Calculated properties

Calculations on IrPtNi2Al4 (Cm) with HSE06 hybrid DFT yield a density of states within about 0.4 eV of the Fermi level of 0.305 states/eV per atom.